When gaseous Ph (name: phenyl radical) is calculated with ωB97X-D3(BJ), the zero-point energy is 2.398 eV. When gaseous SnF2Br⁺ (singlet, cation of: bromodifluorotin) is calculated with ωB97X-D3(BJ), the zero-point energy is 0.135 eV. We ran ωB97X-D3(BJ) on gaseous IrCp(CO)(PF3)⁻ (doublet, anion of: carbonyl(cyclopentadienyl)(trifluorophosphine)iridium) and found that its zero-point energy is 2.738 eV. We ran ωB97X-D3(BJ) on gaseous VCl3(SH)⁺ (singlet, cation of: trichloro(sulfanyl)vanadium) and found that its zero-point energy is 0.396 eV, its lowest harmonic wavenumber is 131 cm-1 and its highest harmonic wavenumber is 2668 cm-1. We ran ωB97X-D3(BJ) on gaseous Al(iBu)⁺ (doublet, cation of: isobutylaluminium) and found that its zero-point energy is 3.281 eV. We ran ωB97X-D3(BJ) on gaseous C3H6⁺ (doublet, cation of: propene) and found that its zero-point energy is 2.095 eV. When gaseous (CF3)2CHOH⁻ (doublet, rearranged, anion of: hexafluoroisopropanol) is calculated with ωB97X-D3(BJ), the zero-point energy is 1.517 eV. When gaseous MgCl(NHtBu)⁻ (doublet, anion of: (tert-butylamido)chloromagnesium) is calculated with ωB97X-D3(BJ), the zero-point energy is 3.760 eV. When gaseous GeH2(OH)⁺ (singlet, cation of: dihydrido(hydroxo)germanium) is calculated with ωB97X-D3(BJ), the zero-point energy is 0.796 eV, the lowest harmonic wavenumber is 576 cm-1 and the highest harmonic wavenumber is 3812 cm-1. We ran ωB97X-D3(BJ) on gaseous GaCpMe2 (name: (cyclopentadienyl)dimethylgallium) and found that its zero-point energy is 4.243 eV. When gaseous SnMe(CF3) (name: methyl(trifluoromethyl)tin) is calculated with ωB97X-D3(BJ), the zero-point energy is 1.318 eV. We ran ωB97X-D3(BJ) on gaseous SnMe3(iPr) (name: isopropyltrimethyltin) and found that its zero-point energy is 5.497 eV. We ran ωB97X-D3(BJ) on gaseous Mo(CO)3(CNMe)⁺ (doublet, cation of: tricarbonyl(methyl isocyanide)molybdenum) and found that its zero-point energy is 1.975 eV. We ran ωB97X-D3(BJ) on gaseous IrI(CO)3 (name: tricarbonyliodoiridium) and found that its zero-point energy is 0.716 eV, its lowest harmonic wavenumber is 40 cm-1 and its highest harmonic wavenumber is 2268 cm-1. We ran ωB97X-D3(BJ) on gaseous Ru(allyl)(CO)⁻ (singlet, anion of: (allyl)(carbonyl)ruthenium) (remark: a ground state's spin is unsure) and found that its zero-point energy is 2.103 eV. When gaseous ZnMe(O2CH)⁻ (doublet, anion of: (formato)(methyl)zinc) is calculated with ωB97X-D3(BJ), the zero-point energy is 1.543 eV. When gaseous SiCl3(StBu)⁻ (doublet, in loosely held pieces, anion of: (tert-butanethiolato)trichlorosilane) is calculated with ωB97X-D3(BJ), the zero-point energy is 3.394 eV. When gaseous SnS⁺ (doublet, cation of: tin monosulfide) is calculated with ωB97X-D3(BJ), the zero-point energy is 0.026 eV and the harmonic wavenumber is 420 cm-1. We ran ωB97X-D3(BJ) on gaseous AlH(OMe)2 (name: hydridodimethoxoaluminium) and found that its zero-point energy is 2.498 eV. We ran ωB97X-D3(BJ) on gaseous InH2(AsH3)⁺ (singlet, cation of: (arsine)dihydridoindium) and found that its zero-point energy is 1.020 eV, its lowest harmonic wavenumber is 29 cm-1 and its highest harmonic wavenumber is 2384 cm-1. When gaseous WCp(CO)(NO)⁻ (doublet, anion of: carbonyl(cyclopentadienyl)(nitrosyl)tungsten) is calculated with ωB97X-D3(BJ), the zero-point energy is 2.718 eV. When gaseous Al(CF3)3 (name: tris(trifluoromethyl)aluminium) is calculated with ωB97X-D3(BJ), the zero-point energy is 1.128 eV. When gaseous AlH3(NCMe) (name: (acetonitrile)trihydridoaluminium) is calculated with ωB97X-D3(BJ), the zero-point energy is 1.844 eV. We ran ωB97X-D3(BJ) on gaseous GeF2(NH2)⁻ (singlet, anion of: amidodifluorogermanium) and found that its zero-point energy is 0.779 eV, its lowest harmonic wavenumber is 143 cm-1 and its highest harmonic wavenumber is 3587 cm-1.